First-principles data

We ran HSE06+D3(BJ) on TaCoTe₂ (P2₁/c) (remark: doubtful: it includes the strain energy of another functional's geometry) and found that its ΔEf is -0.26 eV atom⁻¹. When Sr2CaLaTe4 (P2/m) is calculated with PET-OMAD-S (machine-learned potential), the ΔEf is -1.60 eV atom⁻¹. We ran DFT (r2SCAN) on CsKMgSnS₄ (I222) and found that its ΔEf is -1.22 eV atom⁻¹. We ran MS-B86bl on AgRh₃Pt₅ (Fmm2) (remark: doubtful: it includes the strain energy of another functional's geometry) and found that its ΔEf is 0.06 eV atom⁻¹. When Ba₂IrO₄ (I4/mmm) is calculated with r²SCAN+rVV10 (remark: doubtful: it includes the strain energy of another functional's geometry), the ΔEf is -2.22 eV atom⁻¹. We ran r²SCAN+rVV10 on CrRh₂ (Cmcm) (remark: doubtful: it includes the strain energy of another functional's geometry) and found that its ΔEf is 0.01 eV atom⁻¹. When Sc4Sb3S (Cmmm) is calculated with PET-MAD-S 1.6 (machine-learned potential), the ΔEf is -1.34 eV atom⁻¹. When Hf₃Zr₃S₂Se₁₀ (Cm) is calculated with vdW-DF-cx (remark: doubtful: it includes the strain energy of another functional's geometry), the ΔEf is -1.48 eV atom⁻¹. When MoGeSi (P4/mmm) is calculated with hybrid DFT (HSE06) (remark: doubtful: it includes the strain energy of another functional's geometry), the ΔEf is -0.34 eV atom⁻¹. We ran DFT (r2SCAN) on Ti₂Ru₃Al (P4/mmm) and found that its ΔEf is -0.85 eV atom⁻¹. We ran MACE-MPA-0 (machine-learned potential) on NiSnSb (R3̄m) and found that its ΔEf is -0.11 eV atom⁻¹. When Y₂IrSi (Amm2) is calculated with DFT (PBEsol), the ΔEf is -0.87 eV atom⁻¹. We ran DFT (r2SCAN) on NbMnRuIr (F4̄3m) and found that its ΔEf is -0.48 eV atom⁻¹. When Hf₂ZrNi₂Pd₂As₄ (Fmm2) is calculated with hybrid DFT (HSE06), the ΔEf is -0.86 eV atom⁻¹. We ran DFT (r2SCAN) on CuAg₃Hg₂Sn₂S₄Se₄ (P1) and found that its ΔEf is -0.30 eV atom⁻¹. We ran DFT (PBEsol) on AuAg₄Sn (Amm2) and found that its ΔEf is -0.02 eV atom⁻¹. We ran DFT (r2SCAN) on TeSeO₄ (Ima2) and found that its ΔEf is -0.95 eV atom⁻¹. We ran hybrid DFT (HSE06) on HfZr₂Ag (P4/mmm) (remark: doubtful: it includes the strain energy of another functional's geometry) and found that its ΔEf is -0.06 eV atom⁻¹. When CrIr2Rh (I-4m2) is calculated with MS0 (remark: doubtful: it includes the strain energy of another functional's geometry), the ΔEf is -0.14 eV atom⁻¹. We ran rev-vdW-DF2 on TiWB₂ (Pmc2₁) (remark: doubtful: it includes the strain energy of another functional's geometry) and found that its ΔEf is -0.79 eV atom⁻¹. When PtCuAl₃ (P3m1) is calculated with DFT (PBEsol), the ΔEf is -0.61 eV atom⁻¹. When Rh₆Ni₅ (P1̄) is calculated with DFT (r2SCAN) (remark: doubtful), the ΔEf is 0.03 eV atom⁻¹. When Cs₂ThI₄Br₂ (I4/mmm) is calculated with BEEF-vdW, the ΔEf is -1.84 eV atom⁻¹. When Ti2V3Al (Amm2) is calculated with PET-MAD-S 1.6 (machine-learned potential), the ΔEf is -0.10 eV atom⁻¹. When CsFeI₂Br (C2/m) is calculated with DFT (r2SCAN), the ΔEf is -1.19 eV atom⁻¹. When AgCd₂GaO₄ (I4̄2m) is calculated with DFT (r2SCAN), the ΔEf is -1.26 eV atom⁻¹. When CdHg₂Zn₂S₅ (R3m) is calculated with hybrid DFT (HSE06), the ΔEf is -0.61 eV atom⁻¹. When Ba2SrFe3O9 (P-3m1) is calculated with r²SCAN+rVV10 (remark: doubtful: it includes the strain energy of another functional's geometry), the ΔEf is -2.30 eV atom⁻¹. When La₄ZrSc₃Bi₂Sb₂ (C2) is calculated with DFT (PBEsol), the ΔEf is -0.78 eV atom⁻¹. When a free-standing 2D crystal of LaPtI (P3̄m1) (1 layer) is calculated with mBEEF (remark: doubtful: it includes the strain energy of another functional's geometry), the ΔEf is -1.52 eV atom⁻¹. We ran DFT (r2SCAN) on Sc2Ag2Ti2Se7S (Cm) and found that its ΔEf is -1.30 eV atom⁻¹. We ran hybrid DFT (HSE06) on Ca3Ni2Ga4 (C2/m) (remark: doubtful: it includes the strain energy of another functional's geometry) and found that its ΔEf is -0.43 eV atom⁻¹.